ZnRu₂B in Amm2 by anisotropic Eliashberg theory in r2SCAN → anisotropic Eliashberg Tc (r2SCAN) 0.0 K
ReTc2C in P-6m2 by anisotropic Eliashberg theory in r2SCAN → anisotropic Eliashberg Tc (r2SCAN) 1.0 K
Bi₄Ti₃Ca in Fmmm by anisotropic Eliashberg theory in r2SCAN → anisotropic Eliashberg Tc (r2SCAN) 0.0 K
Ru₄LaKP₄ in P4/mmm by anisotropic Eliashberg theory in r2SCAN → anisotropic Eliashberg Tc (r2SCAN) 0.0 K
Hf6RuSb2 in P-62m by anisotropic Eliashberg theory in r2SCAN → anisotropic Eliashberg Tc (r2SCAN) 3.1 K
Au₂Ra₃ in R3̄m by anisotropic Eliashberg theory in r2SCAN → anisotropic Eliashberg Tc (r2SCAN) 0.0 K
DyAu2Al2 in P4/nmm by anisotropic Eliashberg theory in r2SCAN → anisotropic Eliashberg Tc (r2SCAN) 0.6 K
ReW₂Hf₃Ge₃ in Amm2 by anisotropic Eliashberg theory in r2SCAN → anisotropic Eliashberg Tc (r2SCAN) 9.9 K
inverse perovskite AlSc₃N by anisotropic Eliashberg theory in r2SCAN → anisotropic Eliashberg Tc (r2SCAN) 0.0 K
Ga₅TlCu₂ in P4/nmm by anisotropic Eliashberg theory in r2SCAN → anisotropic Eliashberg Tc (r2SCAN) 2.6 K
Ga₂Li₃ in R3̄m by anisotropic Eliashberg theory in r2SCAN → anisotropic Eliashberg Tc (r2SCAN) 0.2 K
B2 FeTi by anisotropic Eliashberg theory in r2SCAN → anisotropic Eliashberg Tc (r2SCAN) 0.0 K
Ru₂NbTi in Fm3̄m by anisotropic Eliashberg theory in r2SCAN → anisotropic Eliashberg Tc (r2SCAN) 16.6 K
ZnRuLu₂ in P4/mmm by anisotropic Eliashberg theory in r2SCAN → anisotropic Eliashberg Tc (r2SCAN) 0.4 K
BeNb₂Ge in P2₁/m by anisotropic Eliashberg theory in r2SCAN → anisotropic Eliashberg Tc (r2SCAN) 0.0 K
PdBa₂ in R3̄m by anisotropic Eliashberg theory in r2SCAN → anisotropic Eliashberg Tc (r2SCAN) 0.0 K